Computed values

When CoIr2PdGe4 in Pm is calculated with PBEsol+DMFT, the largest local d moment surviving at long times in the paramagnet is 0.098 μB, the instantaneous d-shell moment (maximum over sites) is 1.362 μB and the quasiparticle mass enhancement is 1.112.
We ran r²SCAN on CaPd2SiP in I4mm (-0.5% uniaxial strain along [100]) and found that its volume per atom is 17 Å^3/atom.